Calculated properties

formula, space group, case, functional, remark, result
wurtzite ZnO, No. 186, "Se_O, minimum-energy configuration at every charge state", DFT (r2SCAN), not checked against measurements, "relaxation volume for q = +2, E_F at the VBM 22.1 Å3; relaxation volume at charge +2, Fermi level at the bottom of the conduction band 25.3 Å3; change in formation energy per unit tensile biaxial strain in the (001) plane for charge state +2 with the Fermi level at the valence band maximum -270 meV/%; strain sensitivity of the defect formation energy under [100] uniaxial tensile stress, signed minimum over orientations (q = +2, Fermi level at VBM) -84 meV/%; max ∂E_form/∂ε for [100] uniaxial stress, tension positive, maximum taken over orientations, charge state q = +2, ε_F = VBM -64 meV/%"
wurtzite GaN, -, "(Ca_Ga + P_N) complex, minimum-energy configuration at every charge state", DD-r2SCAN, the pair may not be bound; not checked against measurements, "relaxation volume for q = -1, E_F at the VBM 24.2 Å3; relaxation volume at charge -1, Fermi level at the bottom of the conduction band 18.2 Å3; change in formation energy per unit tensile biaxial strain in the (001) plane for charge state -1 with the Fermi level at the valence band maximum -559 meV/%; strain coefficient of the formation energy for uniaxial stress along [100], tension positive, charge state q = -1, E_F = VBM -188 meV/%"
zinc-blende GaAs, F-43m, "Ag on Ga's site, in its lowest form at each charge", DD-r2SCAN, -, "relaxation volume for q = -1, E_F at the VBM 5.7 Å3; relaxation volume at charge -1, Fermi level at the bottom of the conduction band -12.5 Å3; change in formation energy per unit tensile biaxial strain in the (001) plane for charge state -1 with the Fermi level at the valence band maximum -31 meV/%; strain sensitivity of the defect formation energy under [110] uniaxial tensile stress, signed minimum over orientations (q = -1, Fermi level at VBM) -39 meV/%; max ∂E_form/∂ε for [110] uniaxial stress, tension positive, maximum taken over orientations, charge state q = -1, ε_F = VBM 9 meV/%"
wurtzite BeO, -, "(Zn_Be + v_Be) complex, minimum-energy geometry along the jump path", DFT (r2SCAN), a rival form or path lies close; not checked against measurements, "relaxation volume for q = -2, E_F at the VBM 13.6 Å3; relaxation volume at charge -2, Fermi level at the bottom of the conduction band -2.2 Å3"
Si2N2O, No. 36, "(C_N + P_Si) complex, minimum-energy configuration at every charge state", hybrid DFT (HSE06), not checked against measurements, "relaxation volume for q = +1, E_F at the VBM -2.1 Å3; relaxation volume at charge +1, Fermi level at the bottom of the conduction band 7.2 Å3"
monoclinic HfO2, -, "(Lu_Hf + Ta_Hf) complex, minimum-energy configuration at every charge state", hybrid DFT (HSE06), not checked against measurements, "relaxation volume for q = -1, E_F at the VBM 3.5 Å3; relaxation volume at charge -1, Fermi level at the bottom of the conduction band 3.5 Å3"
α-quartz SiO2, No. 154, "(Ga_Si + N_O) complex, minimum-energy configuration at every charge state", DFT (r2SCAN), not checked against measurements, Ω_rel at q = 0 13.5 Å3
cubic diamond (C), -, "(Al_C + Mg_C) complex, minimum-energy configuration at every charge state", DFT (r2SCAN), -, "relaxation volume for q = +1, E_F at the VBM 17.1 Å3; relaxation volume at charge +1, Fermi level at the bottom of the conduction band 17.9 Å3; change in formation energy per unit tensile biaxial strain in the (001) plane for charge state +1 with the Fermi level at the valence band maximum -858 meV/%; strain sensitivity of the defect formation energy under [110] uniaxial tensile stress, signed minimum over orientations (q = +1, Fermi level at VBM) -499 meV/%; max ∂E_form/∂ε for [110] uniaxial stress, tension positive, maximum taken over orientations, charge state q = +1, ε_F = VBM -348 meV/%"
zinc-blende ZnS, -, "Ru_i, minimum-energy geometry along the jump path", hybrid DFT (HSE06), not checked against measurements, Ω_rel at q = 0 12.1 Å3
diamond cubic Si, No. 227, "(S_Si + Se_Si) complex, minimum-energy configuration at every charge state", hybrid DFT (HSE06), -, "relaxation volume for q = +2, E_F at the VBM 6.2 Å3; relaxation volume at charge +2, Fermi level at the bottom of the conduction band 0.5 Å3; change in formation energy per unit tensile biaxial strain in the (001) plane for charge state +2 with the Fermi level at the valence band maximum -48 meV/%; strain sensitivity of the defect formation energy under [110] uniaxial tensile stress, signed minimum over orientations (q = +2, Fermi level at VBM) -86 meV/%; max ∂E_form/∂ε for [110] uniaxial stress, tension positive, maximum taken over orientations, charge state q = +2, ε_F = VBM 41 meV/%"
sapphire (Al2O3), -, "(Ca_Al + Y_Al) complex, minimum-energy configuration at every charge state", DD-r2SCAN, not checked against measurements, "relaxation volume for q = -1, E_F at the VBM 24.6 Å3; relaxation volume at charge -1, Fermi level at the bottom of the conduction band 16.6 Å3; change in formation energy per unit tensile biaxial strain in the (001) plane for charge state -1 with the Fermi level at the valence band maximum -964 meV/%; strain sensitivity of the defect formation energy under [100] uniaxial tensile stress, signed minimum over orientations (q = -1, Fermi level at VBM) -359 meV/%; max ∂E_form/∂ε for [100] uniaxial stress, tension positive, maximum taken over orientations, charge state q = -1, ε_F = VBM -323 meV/%"
cubic AlAs, -, "(N_As + v_As) complex, minimum-energy geometry along the jump path", DFT (r2SCAN), not checked against measurements, "relaxation volume for q = -1, E_F at the VBM -56.2 Å3; relaxation volume at charge -1, Fermi level at the bottom of the conduction band -53.0 Å3"
HfZrO4, Pc, "F on O's site next to Y on Hf's site, an ordered alloy, in its lowest form at each charge", DFT (r2SCAN), not checked against measurements, "Ω_rel at q = 0 6.9 Å3; formation energy sensitivity to equibiaxial tensile strain in the (001) plane for the defect with charge 0, ∂E_form/∂ε -116 meV/%; dE_f/dε (uniaxial stress ∥ [100], tensile ε > 0, q = 0) -39 meV/%"
3C-SiC, F-43m, "Al on Si's site next to Al on Si's site, in its lowest form at each charge", HSEsol, not checked against measurements, "relaxation volume for q = -1, E_F at the VBM 7.3 Å3; relaxation volume at charge -1, Fermi level at the bottom of the conduction band 7.7 Å3; biaxial strain coefficient of the defect formation energy ((001) plane, tensile positive), lowest value over all orientations, charge state -1, Fermi energy at the valence-band edge -170 meV/%; maximum dE_f/dε over defect orientations for biaxial tensile strain in the (001) plane, q = -1, E_F at the VBM -86 meV/%; strain sensitivity of the defect formation energy under [110] uniaxial tensile stress, signed minimum over orientations (q = -1, Fermi level at VBM) -95 meV/%; max ∂E_form/∂ε for [110] uniaxial stress, tension positive, maximum taken over orientations, charge state q = -1, ε_F = VBM 3 meV/%"
bixbyite In2O3, -, "(Mo_In + O_i) complex, minimum-energy configuration at every charge state", DFT (r2SCAN), not checked against measurements, "relaxation volume for q = +1, E_F at the VBM 2.1 Å3; relaxation volume at charge +1, Fermi level at the bottom of the conduction band 7.5 Å3; biaxial strain coefficient of the defect formation energy ((001) plane, tensile positive), lowest value over all orientations, charge state +1, Fermi energy at the valence-band edge -49 meV/%; maximum dE_f/dε over defect orientations for biaxial tensile strain in the (001) plane, q = +1, E_F at the VBM -7 meV/%; strain sensitivity of the defect formation energy under [110] uniaxial tensile stress, signed minimum over orientations (q = +1, Fermi level at VBM) -43 meV/%; max ∂E_form/∂ε for [110] uniaxial stress, tension positive, maximum taken over orientations, charge state q = +1, ε_F = VBM 39 meV/%"
cubic BAs, No. 216, "(Be_B + v_B) complex, minimum-energy configuration at every charge state", DD-r2SCAN, the spin is unsure; the pair may not be bound; not checked against measurements, "relaxation volume for q = -2, E_F at the VBM 2.2 Å3; relaxation volume at charge -2, Fermi level at the bottom of the conduction band 4.3 Å3; biaxial strain coefficient of the defect formation energy ((001) plane, tensile positive), lowest value over all orientations, charge state -2, Fermi energy at the valence-band edge -93 meV/%; maximum dE_f/dε over defect orientations for biaxial tensile strain in the (001) plane, q = -2, E_F at the VBM 93 meV/%; strain sensitivity of the defect formation energy under [110] uniaxial tensile stress, signed minimum over orientations (q = -2, Fermi level at VBM) -90 meV/%; max ∂E_form/∂ε for [110] uniaxial stress, tension positive, maximum taken over orientations, charge state q = -2, ε_F = VBM 181 meV/%"
Mo2C, No. 60, "O_i, another low-energy site, O with 6 Mo and 2 C neighbors, 2.04 Å from the nearest ideal Mo lattice position", DFT (r2SCAN), "rough, from a coarse k-mesh", relaxation volume ΔV_rel 5.3 Å3
cubic Y2O3, -, "(Ca_Y + H_i) complex, minimum-energy configuration at every charge state", hybrid DFT (HSE06), not checked against measurements, "relaxation volume for q = +1, E_F at the VBM 6.2 Å3; relaxation volume at charge +1, Fermi level at the bottom of the conduction band 10.9 Å3"
zinc-blende GaP, No. 216, "(Mg_Ga + O_P) complex, minimum-energy configuration at every charge state", DD-r2SCAN, not checked against measurements, "relaxation volume for q = -2, E_F at the VBM -8.6 Å3; relaxation volume at charge -2, Fermi level at the bottom of the conduction band -2.9 Å3; biaxial strain coefficient of the defect formation energy ((001) plane, tensile positive), lowest value over all orientations, charge state -2, Fermi energy at the valence-band edge 13 meV/%; maximum dE_f/dε over defect orientations for biaxial tensile strain in the (001) plane, q = -2, E_F at the VBM 142 meV/%; strain sensitivity of the defect formation energy under [110] uniaxial tensile stress, signed minimum over orientations (q = -2, Fermi level at VBM) -45 meV/%; max ∂E_form/∂ε for [110] uniaxial stress, tension positive, maximum taken over orientations, charge state q = -2, ε_F = VBM 89 meV/%"
rhombohedral perovskite LaAlO3, -, "(Hf_Al + H_i) complex, minimum-energy configuration at every charge state", hybrid DFT (HSE06), "rough, as the host's stress is far from linear; not checked against measurements", "relaxation volume for q = +1, E_F at the VBM 19.8 Å3; relaxation volume at charge +1, Fermi level at the bottom of the conduction band 18.4 Å3"
zinc-blende InP, No. 216, "In_i, minimum-energy configuration at every charge state", DFT (r2SCAN), -, "relaxation volume for q = +3, E_F at the VBM 34.3 Å3; relaxation volume at charge +3, Fermi level at the bottom of the conduction band 75.4 Å3; change in formation energy per unit tensile biaxial strain in the (001) plane for charge state +3 with the Fermi level at the valence band maximum -133 meV/%; strain coefficient of the formation energy for uniaxial stress along [110], tension positive, charge state q = +3, E_F = VBM -66 meV/%"
beta-Ga2O3, C2/m, "C on O's site next to Sn on Ga's site, in its lowest form at each charge", hybrid DFT (HSE06), not checked against measurements, "relaxation volume for q = -1, E_F at the VBM 16.4 Å3; relaxation volume at charge -1, Fermi level at the bottom of the conduction band 9.0 Å3; change in formation energy per unit tensile biaxial strain in the (001) plane for charge state -1 with the Fermi level at the valence band maximum -281 meV/%; strain coefficient of the formation energy for uniaxial stress along [100], tension positive, charge state q = -1, E_F = VBM -79 meV/%"
alpha-quartz GeO2, P3121, "Hf on Ge's site next to interstitial H, in its lowest form at each charge", DD-r2SCAN, not checked against measurements, "relaxation volume for q = +1, E_F at the VBM 13.6 Å3; relaxation volume at charge +1, Fermi level at the bottom of the conduction band 21.2 Å3; change in formation energy per unit tensile biaxial strain in the (001) plane for charge state +1 with the Fermi level at the valence band maximum -49 meV/%; strain sensitivity of the defect formation energy under [100] uniaxial tensile stress, signed minimum over orientations (q = +1, Fermi level at VBM) -48 meV/%; max ∂E_form/∂ε for [100] uniaxial stress, tension positive, maximum taken over orientations, charge state q = +1, ε_F = VBM 12 meV/%"
VSi2, No. 180, "oxygen diffusing interstitially, highest TS for 2D diffusion in the (001) plane, O coordination: 1 Si + 2 V", DFT (r2SCAN), "rough, from a coarse k-mesh", relaxation volume ΔV_rel 11.9 Å3
CuAu-I ordered In0.5Ga0.5As, No. 115, "Zn_Ga, ordered alloy, ground-state structure in each charge state", DFT (r2SCAN), not checked against measurements, "relaxation volume for q = -1, E_F at the VBM -1.6 Å3; relaxation volume at charge -1, Fermi level at the bottom of the conduction band -17.0 Å3; change in formation energy per unit tensile biaxial strain in the (001) plane for charge state -1 with the Fermi level at the valence band maximum 34 meV/%; sensitivity of the formation energy to tensile strain along [100] of the tetragonal unit cell with transverse directions stress-free, charge state -1, E_F = VBM 17 meV/%"
ZrSiO4, No. 141, "(P_Si + P_Si) complex, minimum-energy configuration at every charge state", hybrid DFT (HSE06), the pair may not be bound; not checked against measurements, "relaxation volume for q = +2, E_F at the VBM -2.7 Å3; relaxation volume at charge +2, Fermi level at the bottom of the conduction band 6.1 Å3; change in formation energy per unit tensile biaxial strain in the (001) plane for charge state +2 with the Fermi level at the valence band maximum -19 meV/%; strain sensitivity of the defect formation energy under [100] uniaxial tensile stress, signed minimum over orientations (q = +2, Fermi level at VBM) -10 meV/%; max ∂E_form/∂ε for [100] uniaxial stress, tension positive, maximum taken over orientations, charge state q = +2, ε_F = VBM -8 meV/%"
rutile SnO2, P42/mnm, "Au on Sn's site, in its lowest form at each charge", hybrid DFT (HSE06), the spin is unsure; not checked against measurements, "relaxation volume for q = -1, E_F at the VBM 5.3 Å3; relaxation volume at charge -1, Fermi level at the bottom of the conduction band -3.5 Å3"
2H-AlN, -, "(C_N + Mg_Al) complex, minimum-energy configuration at every charge state", DFT (r2SCAN), not checked against measurements, "relaxation volume for q = -1, E_F at the VBM 8.6 Å3; relaxation volume at charge -1, Fermi level at the bottom of the conduction band 1.8 Å3; change in formation energy per unit tensile biaxial strain in the (001) plane for charge state -1 with the Fermi level at the valence band maximum -357 meV/%; strain coefficient of the formation energy for uniaxial stress along [100], tension positive, charge state q = -1, E_F = VBM -127 meV/%"
monoclinic ZrO2, -, "(La_Zr + Nb_Zr) complex, minimum-energy configuration at every charge state", DD-r2SCAN, the pair may not be bound; not checked against measurements, "relaxation volume for q = -2, E_F at the VBM 16.6 Å3; relaxation volume at charge -2, Fermi level at the bottom of the conduction band 16.0 Å3"
Ti2AlC, No. 194, "helium diffusing interstitially, highest TS for 2D diffusion in the (001) plane, He coordination: 1 Ti + 2 Al", DFT (r2SCAN), "rough, from a coarse k-mesh", relaxation volume ΔV_rel 3.1 Å3
hafnon (HfSiO4), -, "(Y_Hf + v_O) complex, minimum-energy configuration at every charge state", DD-r2SCAN, the pair may not be bound; not checked against measurements, "relaxation volume for q = -2, E_F at the VBM 7.1 Å3; relaxation volume at charge -2, Fermi level at the bottom of the conduction band -0.7 Å3"
hexagonal La2O3, No. 164, "(Y_La + Zr_La) complex, minimum-energy configuration at every charge state", DFT (r2SCAN), not checked against measurements, "relaxation volume for q = -1, E_F at the VBM -7.3 Å3; relaxation volume at charge -1, Fermi level at the bottom of the conduction band -7.6 Å3; change in formation energy per unit tensile biaxial strain in the (001) plane for charge state -1 with the Fermi level at the valence band maximum 99 meV/%; strain sensitivity of the defect formation energy under [100] uniaxial tensile stress, signed minimum over orientations (q = -1, Fermi level at VBM) -42 meV/%; max ∂E_form/∂ε for [100] uniaxial stress, tension positive, maximum taken over orientations, charge state q = -1, ε_F = VBM 49 meV/%"